{"compound": "one Cl atom replacing one O atom in amorphous In-Zn oxide (In:Zn atomic ratio 1:3)", "system": "at an O site originally bonded to Zn at 1.92 Å, Zn at 1.96 Å, Zn at 1.99 Å, Zn at 2.02 Å, Fermi level at the conduction band minimum, against ½Cl2 and ½O2", "method": "DD-PBE0", "remark": "a learned potential made the glass; not checked against measurements; one site in one model; includes a lasting rearrangement of the glass", "formation energy (charge +1) [eV]": 0.83}
{"compound": "adsorbed CH3C(CH)CH2 on ε-TaN(10-11) (N termination)", "method": "r²SCAN+rVV10//rev-vdW-DF2", "remark": "the same calculation in rev-vdW-DF2 missed its lab check", "formation energy (against CH4(g) and H2(g)) [eV]": 2.10}
{"compound": "CH2OH adsorbed on Si-terminated IrSi(011) (axes b < a < c)", "method": "r²SCAN+rVV10//rev-vdW-DF2", "remark": "the same calculation in rev-vdW-DF2 missed its lab check", "formation energy (against CH4(g), H2O(g) and H2(g)) [eV]": 0.69}
{"compound": "CHOH adsorbed on the Si-terminated Mo5Si3(110) surface", "method": "rev-vdW-DF2", "remark": "this method missed its lab check", "formation energy (against CH4(g), H2O(g) and H2(g)) [eV]": 1.41}
{"compound": "Ru(EtCp) adsorbed on Ru(10-11)", "method": "optB88-vdW//rev-vdW-DF2", "remark": "the same calculation in rev-vdW-DF2 missed its lab check", "formation energy (against Ru(s), CH4(g) and H2(g)) [eV]": 5.12}
{"compound": "Mo(110) with adsorbed Mo(CH2CHCHCH2)2(CH2CHCHCH)", "method": "RPBE//rev-vdW-DF2", "remark": "the same calculation in rev-vdW-DF2 missed its lab check", "formation energy (against Mo(s), CH4(g) and H2(g)) [eV]": 12.36}
{"compound": "CH3CH(CH2)NCH adsorbed on Al/Co-terminated CoAl(110)", "method": "RPBE//rev-vdW-DF2", "remark": "the same calculation in rev-vdW-DF2 missed its lab check", "formation energy (against CH4(g), NH3(g) and H2(g)) [eV]": 4.80}
{"compound": "F_O in amorphous In-Ga-Zn-O (In:Ga:Zn = 4:1:1)", "system": "at an O site originally bonded to Zn at 1.96 Å, In at 2.09 Å, In at 2.14 Å, In at 2.20 Å, Fermi level at the conduction band minimum, against ½F2 and ½O2", "method": "HSE06", "remark": "a learned potential made the glass; not checked against measurements; one site in one model; in a larger cell the conduction band may take its electrons", "formation energy (charge -1) [eV]": 1.61}
{"compound": "SiHOC(CH3)(CHC(CH3)(O)) on the Co/Si-terminated CoSi2(110) surface", "method": "r²SCAN+rVV10//rev-vdW-DF2", "remark": "the same calculation in rev-vdW-DF2 missed its lab check", "formation energy (against CH4(g), H2O(g), SiH4(g) and H2(g)) [eV]": 3.23}
{"compound": "interstitial F in non-crystalline In-Ga oxide of metal ratio In:Ga = 1:1", "system": "at a site where it rests at charge -1 as a fluoride ion, with F bonded to Ga at 1.96 Å, Ga at 1.96 Å, Fermi level at the conduction band minimum, against ½F2", "method": "r²SCAN", "remark": "a learned potential made the glass; not checked against measurements; one site in one model", "formation energy (charge -1) [eV]": -2.76}
{"compound": "an O vacancy near the interface of amorphous Al2O3 on amorphous SiO2", "system": "3.0 Å into the amorphous SiO2 from interface 2, at a site bonded to 2 Si, Fermi level at the VBM of amorphous Al2O3, against O2 molecules", "method": "HSE06", "remark": "one site in one model; not converged with the cell's size; not checked against measurements", "formation energy (charge +2) [eV]": 0.91}
{"compound": "CH2 adsorbed on CH-precovered Ir(111) with 7.8 CH per nm²", "system": "1.03 nm² cell", "method": "RPBE//rev-vdW-DF2", "remark": "the same calculation in rev-vdW-DF2 missed its lab check on clean surfaces", "formation energy (against CH4(g) and H2(g)) [eV]": 1.49}
{"compound": "H/Al3Sc(111) (Al/Sc termination, Cl precoverage 8.6 nm⁻²)", "system": "1.16 nm² cell", "method": "optB88-vdW//rev-vdW-DF2", "remark": "the same calculation in rev-vdW-DF2 missed its lab check on clean surfaces", "formation energy (against H2(g)) [eV]": -0.30, "change in adsorption energy from the clean surface (positive if weaker) [eV]": 0.14}
{"compound": "RuCl(CO) adsorption on Ru/Si-terminated CsCl-type RuSi(110)", "method": "r²SCAN+rVV10//rev-vdW-DF2", "remark": "the same calculation in rev-vdW-DF2 missed its lab check", "formation energy (against Ru(s), CH4(g), H2O(g), HCl(g) and H2(g)) [eV]": 1.03}
{"compound": "one N atom replacing one O atom in amorphous In-Zn oxide (In:Zn atomic ratio 2:1)", "system": "at an O site originally bonded to In at 2.11 Å, In at 2.14 Å, In at 2.16 Å, Zn at 2.39 Å, Fermi level at the conduction band minimum, against ½N2 and ½O2", "method": "HISS", "remark": "a learned potential made the glass; not checked against measurements, and a related check on crystals missed; a single hole may be bound too weakly; one site in one model", "formation energy (charge 0) [eV]": 4.95}
{"compound": "N on O's site in amorphous In-Ga-Zn oxide (In:Ga:Zn = 3:1:1)", "system": "at an O site originally bonded to Zn at 1.91 Å, In at 2.02 Å, In at 2.03 Å, Fermi level at the conduction band minimum, against ½N2 and ½O2", "method": "DD-PBE0", "remark": "a learned potential made the glass; not checked against measurements, and a related check on crystals missed; a single hole may be bound too weakly; one site in one model", "formation energy (charge 0) [eV]": 4.71}
{"compound": "Ti(C2H5)I3 adsorbed on the Al-terminated Al3Ti(110) surface", "method": "r²SCAN+rVV10//rev-vdW-DF2", "remark": "the same calculation in rev-vdW-DF2 missed its lab check; may include the slab's own magnetism", "formation energy (against Ti(s), CH4(g), HI(g) and H2(g)) [eV]": -4.61}
{"compound": "interstitial F in non-crystalline Ga-Zn oxide of metal ratio Ga:Zn = 1:2", "system": "at a site where it rests at charge -1 as a fluoride ion, with F bonded to Zn at 2.04 Å, Zn at 2.11 Å, Zn at 2.15 Å, Fermi level at the conduction band minimum, against ½F2", "method": "HISS", "remark": "a learned potential made the glass; not checked against measurements; one site in one model", "formation energy (charge -1) [eV]": -4.22}
{"compound": "Rh(211) with adsorbed Al(CH3)3Cl", "method": "RPBE//rev-vdW-DF2", "remark": "the same calculation in rev-vdW-DF2 missed its lab check; a pose with a barely broken bond is lower; some starts fell apart, so it may be short-lived", "formation energy (against Al(s), CH4(g), HCl(g) and H2(g)) [eV]": 1.02}
{"compound": "Rh(C2H4)2Cp adsorbed on Si-terminated MnP-type RhSi(011) (axes b < a < c)", "method": "r²SCAN+rVV10//rev-vdW-DF2", "remark": "the same calculation in rev-vdW-DF2 missed its lab check", "formation energy (against Rh(C2H4)2Cp(g)) [eV]": -1.12, "formation energy (against Rh(s), CH4(g) and H2(g)) [eV]": 10.39}
{"compound": "Mo(N(CH3)2)3/Mo3Si(110) (Si-terminated)", "method": "RPBE//rev-vdW-DF2", "remark": "the same calculation in rev-vdW-DF2 missed its lab check", "formation energy (against Mo(s), CH4(g), NH3(g) and H2(g)) [eV]": 7.15}
{"compound": "interstitial H near the SiO2/Si0.5Ge0.5(001) interface, with the Si0.5Ge0.5 strained to Si", "system": "2.1 Å into the Si0.5Ge0.5 from interface 1, bonded to 2 Si at charge +1, bonded to 1 Si at charge -1, Fermi level at the VBM of Si0.5Ge0.5, against H2 molecules", "method": "HISS", "remark": "one site in one model; its depth differs with its charge; not checked against measurements", "formation energy (charge -1) [eV]": 1.85}
{"compound": "F on O's site in amorphous In-Ga-Zn oxide (In:Ga:Zn = 1:1:2)", "system": "at an O site originally bonded to Ga at 1.86 Å, Ga at 1.88 Å, Zn at 1.99 Å, Fermi level at the conduction band minimum, against ½F2 and ½O2", "method": "r²SCAN", "remark": "a learned potential made the glass; not checked against measurements; one site in one model", "formation energy (charge +1) [eV]": -0.96}
{"compound": "Cu(111) with adsorbed CH2NCH", "method": "rev-vdW-DF2", "remark": "this method missed its lab check", "formation energy (against CH4(g), NH3(g) and H2(g)) [eV]": 3.93}
{"compound": "SiF2N(CH3)2 adsorbed on the Si-terminated TaSi2(10-12) surface", "method": "rev-vdW-DF2", "remark": "this method missed its lab check", "formation energy (against CH4(g), NH3(g), SiH4(g), HF(g) and H2(g)) [eV]": -2.73}
{"compound": "Al(N(CH3)2)3Cl adsorbed on a (110)-oriented, aluminum-terminated Al3Ta substrate", "method": "optB88-vdW//rev-vdW-DF2", "remark": "the same calculation in rev-vdW-DF2 missed its lab check", "formation energy (against Al(s), CH4(g), NH3(g), HCl(g) and H2(g)) [eV]": 0.17}
{"compound": "N_O in amorphous In-Ga-Zn-O (In:Ga:Zn = 5:1:6)", "system": "mean over sites, Fermi level at the conduction band minimum, against ½N2 and ½O2", "method": "r²SCAN", "remark": "a learned potential made the glass; not checked against measurements, and a related check on crystals missed", "formation energy (charge +1) [eV]": 5.02, "formation energy (charge -1) [eV]": 4.39}
{"compound": "interstitial O in non-crystalline Ga-Zn oxide of metal ratio Ga:Zn = 1:5", "system": "mean over 3 sites with 5 Zn around the defect's anion, Fermi level at the conduction band minimum, against ½O2", "method": "HSE06", "remark": "a learned potential made the glass; not checked against measurements, and a related check on crystals missed", "formation energy (charge -2) [eV]": -1.35}
{"compound": "interstitial O in non-crystalline InGaZnO4", "system": "at a site where it rests at charge 0 as a peroxide ion, with O bonded to Ga at 1.88 Å, Zn at 1.98 Å, and O bonded to Zn at 2.02 Å, In at 2.45 Å, Fermi level at the conduction band minimum, against ½O2", "method": "r²SCAN", "remark": "a learned potential made the glass; not checked against measurements, and a related check on crystals missed; a single hole may be bound too weakly; one site in one model; includes a lasting rearrangement of the glass", "formation energy (charge -1) [eV]": -0.06}
{"compound": "self-trapped holes (a peroxide at charge +2) in amorphous In-Ga-Zn oxide (In:Ga:Zn = 1:4:1)", "system": "on atoms within a few Å of an O site at the top of the valence band, originally bonded to Ga at 1.82 Å, Ga at 1.91 Å, In at 2.10 Å, Fermi level at the conduction band minimum, against the perfect film", "method": "DD-PBE0", "remark": "a learned potential made the glass; not checked against measurements, and a related check on crystals missed; a single hole may be bound too weakly; one site in one model", "formation energy (charge +1) [eV]": 2.97}
{"compound": "Ni(CH3CH(CH3)NC(CH2)NCH(CH3)CH3) adsorbed on Ni/Si-terminated NiSi(111)", "method": "r²SCAN+rVV10//rev-vdW-DF2", "remark": "the same calculation in rev-vdW-DF2 missed its lab check", "formation energy (against Ni(s), CH4(g), NH3(g) and H2(g)) [eV]": 5.59}
{"compound": "Co(CO)2 on the Co/Si-terminated (100) surface of CoSi at an initial SiCl coverage of 8.5 nm⁻²", "system": "1.17 nm² cell", "method": "r²SCAN+rVV10//rev-vdW-DF2", "remark": "the same calculation in rev-vdW-DF2 missed its lab check on clean surfaces; the layer rearranges into a higher form than its reference, and a lower one may exist; the search may have missed a lower arrangement of the layer; the slab's lower magnetic state isn't used", "formation energy (against Co(s), CH4(g), H2O(g) and H2(g)) [eV]": 4.14, "change in adsorption energy from the clean surface (positive if weaker) [eV]": 1.19}